ZnInAlS4 in I-4 | r²SCAN+rVV10 (remark: with a line 99% as strong at 317 cm⁻¹) | frequency of the most intense infrared-active mode 453 cm^-1